First-principles data

HSE06+D3 gives O1-NiO₂ ([112̄0]–[0001] shear strain: +3%) (remark: without LO-TO splitting) a top optical phonon of 710 cm⁻¹.
r²SCAN gives MnRh₂Si (manganese rhodium silicide) (Fm3̄m) (remark: without LO-TO splitting) a top optical phonon of 271 cm⁻¹.
PBEsol predicts that In4Al2PSb5 (P3m1) (+3% biaxial strain in the (0001) plane, other dimensions held) (remark: without LO-TO splitting) has a top optical phonon of 309 cm⁻¹.
PBEsol predicts that B2 InPd (uniaxial strain ε = +1.5% along [111]) (remark: without LO-TO splitting) has a top optical phonon of 149 cm⁻¹.